Ag dopant at the fcc-Cu Σ19[11̄0](331) STGB, area per solute atom of 1.11 nm² by RPBE (remark: only its sign in r2SCAN was checked against measurements) → Rice-Wang change in the work of separation per solute atom (negative if embrittling) (solute at its most stable site on either fracture surface) -0.40 eV
Ge in the Mo Σ17 (530)[001] symmetric tilt GB (bcc), area per solute atom of 0.87 nm² by RPBE (remark: only its sign in r2SCAN was checked against measurements) → Rice-Wang change in the work of separation per solute atom (negative if embrittling) (solute at its most stable site on either fracture surface) -1.62 eV
interstitial B at the coincidence interface of Si-terminated NiSi2(111) with Ti-terminated TiN(111), area per solute 0.88 nm², supercell with 7:12 surface cells, rotation angle 10.9°, in-plane strains in TiN of -2.8% and -2.8% by DFT (r2SCAN) (remark: this method missed its lab check; an idealized interface, with no sites tried inside the TiN; the conductor would break within itself first; a host atom has crossed to the other face) → Rice-Wang change in the work of separation per solute atom (negative if embrittling) (solute on the NiSi2 fracture surface) 0.26 eV, change in the work of separation per area (solute on the NiSi2 fracture surface) 0.05 J/m²
N incorporated interstitially at the interface of a commensurate heterostructure of tetragonal MoSi₂(110) and Ta-terminated WC-type TaN(0001), area per solute 0.71 nm², supercell with 4:9 surface cells, rotation angle 0.1°, in-plane strains in TaN of 2.8% and 2.5% by RPBE (remark: the same calculation in r2SCAN missed its lab check; an idealized interface, with no sites tried inside the TaN; the conductor would break within itself first) → Rice-Wang change in the work of separation per solute atom (negative if embrittling) (solute on the MoSi2 fracture surface) -0.20 eV
Ta at the Mo(110)/TaN(0001) coincidence interface with N-terminated WC-type TaN, area per solute 1.05 nm², supercell with 15:14 surface cells, rotation angle 0.4°, in-plane strains in TaN of 1.4% and -0.7% by DFT (PBEsol) (remark: the same calculation in r2SCAN missed its lab check; an idealized interface, with no sites tried inside the TaN; the fracture surfaces are metastable) → Rice-Wang change in the work of separation per solute atom (negative if embrittling) (solute on the Mo fracture surface) 0.43 eV
sulfur at the coincidence-lattice interface of iridium (111) with the aluminum-terminated (0001) face of α-phase Al₂O₃, area per solute 0.77 nm², supercell with 3:1 surface cells, rotation angle 30°, in-plane strains in Al₂O₃ of -1.1% and -1.1% by DFT (r2SCAN) (remark: this method missed its lab check; an idealized interface, with no sites tried inside the Al2O3; the cell's two interfaces act on each other across the thin layer) → Rice-Wang change in the work of separation per solute atom (negative if embrittling) (solute on the Ir fracture surface) -3.54 eV, change in the work of separation per area (solute on the Ir fracture surface) -0.74 J/m²
interstitial H segregated to the NiAl(110)/WC-structured TaN(0001) interface with Ta termination of the TaN, area per solute 1.51 nm², supercell with 13:20 surface cells, rotation angle 16.1°, in-plane strains in TaN of 1.5% and -0.6% by DFT (r2SCAN) (remark: this method missed its lab check; an idealized interface, with no sites tried inside the TaN; the host has moments that may be an artifact; the conductor would break within itself first) → Rice-Wang change in the work of separation per solute atom (negative if embrittling) (solute on the TaN fracture surface) -1.35 eV, change in the work of separation per area (solute on the TaN fracture surface) -0.14 J/m²
O at the Mo(110)/TiN(001) coincidence interface, area per solute 0.84 nm², supercell with 12:10 surface cells, rotation angle 26.2°, in-plane strains in TiN of -1.9% and -4.1% by DFT (PBEsol) (remark: the same calculation in r2SCAN missed its lab check; an idealized interface, with no sites tried inside the TiN; the fracture surfaces are metastable) → Rice-Wang change in the work of separation per solute atom (negative if embrittling) (solute on the TiN fracture surface) -0.09 eV